Simulation summary

Tc(0001) on K$_2$PtS$_2$(011)
functional: r2SCAN+rVV10
shortest distance across the interface: 2.38 Å
interfacial dipole energy: 3.05 eV

MoSi$_2$(001) on InP(110)
functional: r2SCAN+rVV10
shortest distance across the interface: 2.27 Å
interfacial dipole energy: 0.0701 eV

PdCoO$_2$(01$\bar{1}$2) on RbH(100)
functional: r2SCAN+rVV10
shortest distance across the interface: 1.52 Å
interfacial dipole energy: 2.56 eV

HfSiS(001) on LiNbO$_2$(0001)
functional: r2SCAN+rVV10
shortest distance across the interface: 2.47 Å
interfacial dipole energy: 3.20 eV

NiAl(110) on MoO$_3$(100)
functional: r2SCAN+rVV10
shortest distance across the interface: 1.83 Å
interfacial dipole energy: -1.71 eV

InPS$_4$(100) on InP(100)
functional: r2SCAN+rVV10
shortest distance across the interface: 2.11 Å
interfacial dipole energy: -0.109 eV

P-421m AgYTe2(001) on P3221 SiO2(10-11), fit 2
functional: r2SCAN+rVV10
shortest distance across the interface: 2.05 Å

Al(111) on Ba$_3$As$_2$O$_8$(0001), fit 2
functional: r2SCAN+rVV10
shortest distance across the interface: 1.82 Å
interfacial dipole energy: 1.84 eV

Sb(01$\bar{1}$5) on SrCu$_2$O$_2$(101)
functional: r2SCAN+rVV10
shortest distance across the interface: 2.01 Å
interfacial dipole energy: 1.24 eV

RuB$_2$(110) on AgAlSe$_2$(110)
functional: r2SCAN+rVV10
shortest distance across the interface: 2.18 Å
interfacial dipole energy: 0.577 eV

RbNdO$_2$(10$\bar{1}$4) on Cu$_2$ZnSnS$_4$(001)
functional: r2SCAN+rVV10
shortest distance across the interface: 1.95 Å

Fm-3m Ag(111) on F-43m ZnS(111)A
functional: r2SCAN+rVV10
shortest distance across the interface: 2.73 Å
interfacial dipole energy: 0.307 eV

TiRu(110) on SrBi$_2$O$_4$(100), fit 2
functional: r2SCAN+rVV10
shortest distance across the interface: 1.85 Å
interfacial dipole energy: 2.46 eV

Si(111) on Al$_5$C$_3$N(0001)
functional: r2SCAN+rVV10
shortest distance across the interface: 1.97 Å

TaSi$_2$(10$\bar{1}$0) on Li$_3$NbO$_4$(110)
functional: r2SCAN+rVV10
shortest distance across the interface: 2.01 Å
interfacial dipole energy: 1.31 eV

Im-3m Cr(110) on Fm-3m Mg2Si(110)
functional: r2SCAN+rVV10
shortest distance across the interface: 2.45 Å
interfacial dipole energy: 1.30 eV